Computed values

r2SCAN+D3(BJ) run on ordered Ga0.875Al0.125Se in P3m1, no. 156 finished: lattice constant a = 3.752 Å, lattice constant c = 32.27 Å, density = 4.841 g/cm³, mean distance to the nearest neighbour = 2.445 Å